[r2SCAN+rVV10] film of cubic strontium oxide (100) on cubic carbon(110), coincidence cell 2: shortest distance across = 3.02 Å
[r2SCAN+rVV10] film of hexagonal niobium diselenide (0001) on tetragonal iron palladium (101): shortest distance across = 2.48 Å, contact potential = 1.10 eV
[r2SCAN+rVV10] film of cubic iron(110) on rhombohedral aluminum fluoride (101̄4): shortest distance across = 2.15 Å, interface dipole = -1.85 eV
[r2SCAN+rVV10] film of hexagonal indium nitride (112̄0) on cubic zinc gallate (100): shortest distance across = 1.90 Å, interface dipole = -1.54 eV
[r2SCAN+rVV10] film of fcc aluminum(100) on orthorhombic AlGaN₂(010) [wurtzite (10-10)], coincidence cell 4: shortest distance across = 1.88 Å, interface dipole = 0.149 eV
[r2SCAN+rVV10] film of trigonal titanium diselenide (0001) on rhombohedral cadmium chloride (0001): shortest distance across = 3.44 Å, interface dipole = 0.0879 eV
[r2SCAN+rVV10] film of fcc gold(100) on cubic rubidium fluoride (100): shortest distance across = 2.46 Å, interface dipole = 1.44 eV
[r2SCAN+rVV10] film of fcc gold(111) on trigonal SrMg₂Sb₂(0001): shortest distance across = 2.58 Å, interface dipole = 1.81 eV
[r2SCAN+rVV10] Imm2 Cu2GeTe3(010) on F-43m ZnTe(110): shortest distance across = 2.56 Å, interface dipole = -0.387 eV
[r2SCAN+rVV10] film of tetragonal hafnium dihydride (101) on hexagonal aluminum nitride (112̄0): shortest distance across = 2.10 Å, interface dipole = 0.176 eV
[r2SCAN+rVV10] Fm-3m LuS(100) on R3c ZnSnO3(11-20): shortest distance across = 2.06 Å, interface dipole = -2.88 eV
[r2SCAN+rVV10] film of cubic sodium chloride (110) on orthorhombic BaAu₂P₄(001): shortest distance across = 2.94 Å